DFT results

α-cristobalite SiO2(101) with a single-silanol density of 4.9 nm⁻², band of the antisymmetric C-H stretch of CH3 bonded to C (4 modes per cell) at the reacting site after the step O-H* + SiMe3(NEt2) → O-SiMe2(NEt2)* + CH4, 1.6 nm² cell / DFT-PBEsol (remark: not checked against measurements; the product may have lower forms; rough, from few k-points) / infrared intensity per cell, sum of the two in-plane polarizations 56 km/mol